Simulation summary

With r2SCAN with HSE06 band edges, we obtain for Ti3Cu4 on top of O-terminated diamond(100) (remark: this method failed its lab check) a ΦBn of 2.85 eV and a ΦBp of 2.45 eV.